Computed values

Calculations on an O atom (neighbours Ga at 1.92 Å (which has 4 O), Zn at 2.03 Å (4 O), Zn at 2.07 Å (3 O), In at 2.12 Å (5 O); 2.48 Å from the defect) at an O vacancy (charge 0; the missing O was bonded to 2 In and 1 Zn; nearest metals Zn at 1.7 Å, In at 1.9 Å, In at 2.4 Å, Zn at 2.9 Å and Zn at 3.1 Å) in amorphous InGaZnO4 generated with a cooling rate of 270 K/ps with r²SCAN with a full core hole (remark: such values missed their lab check; a learned potential made the glass) yield a ΔE_onset (O K-edge XAS, relative to the same atom without the defect) of -0.54 eV and an O K-edge XAS centroid shift vs. the same atom in the defect-free structure of -0.26 eV.
Calculations on an O atom (neighbours Zn at 1.87 Å (which has 4 O), Zn at 1.89 Å (4 O), Zn at 1.89 Å (5 O); 1.98 Å from the defect) at an O vacancy (charge +2; the missing O was bonded to 1 Ga and 3 Zn; nearest metals Zn at 1.8 Å, Zn at 2.3 Å, Zn at 2.3 Å, Ga at 2.3 Å and Ga at 3.2 Å) in amorphous InGaZnO_x (In/Ga/Zn molar ratio 1/1/4) with r²SCAN with half a core hole (remark: such values missed their lab check; a learned potential made the glass; includes a lasting rearrangement of the glass) yield a ΔE_onset (O K-edge XAS, relative to the same atom without the defect) of -0.30 eV and an O K-edge XAS centroid shift vs. the same atom in the defect-free structure of -0.12 eV.
With LAK with a full core hole on r²SCAN geometries, we obtain for an O atom (neighbours Ga at 1.94 Å (which has 5 O), Zn at 1.96 Å (4 O), In at 2.21 Å (6 O), In at 2.25 Å (5 O); 2.45 Å from the defect) at an O vacancy (charge 0; the missing O was bonded to 3 In and 1 Zn; nearest metals In at 1.9 Å, In at 2.2 Å, Zn at 2.3 Å, In at 2.3 Å and Zn at 3.2 Å) in amorphous In-Ga-Zn oxide (In:Ga:Zn = 4:2:3) (remark: such values missed their lab check; a learned potential made the glass; it may ionize in a larger cell) a ΔE_onset (O K-edge XAS, relative to the same atom without the defect) of -0.22 eV and an O K-edge XAS centroid shift vs. the same atom in the defect-free structure of -0.01 eV.
With LAK with a full core hole on r²SCAN geometries, we obtain for an O atom (neighbours Zn at 2.00 Å (which has 4 O), Zn at 2.03 Å (4 O), In at 2.08 Å (4 O), In at 2.20 Å (5 O); 2.93 Å from the defect) at an O vacancy (charge 0; the missing O was bonded to 2 In and 2 Zn; nearest metals Zn at 1.8 Å, In at 1.9 Å, Zn at 2.2 Å, In at 2.5 Å and In at 2.9 Å) in amorphous In-Ga-Zn oxide (In:Ga:Zn = 2:1:2) (remark: such values missed their lab check; a learned potential made the glass; it may ionize in a larger cell) a ΔE_onset (O K-edge XAS, relative to the same atom without the defect) of 0.36 eV and an O K-edge XAS centroid shift vs. the same atom in the defect-free structure of 0.11 eV.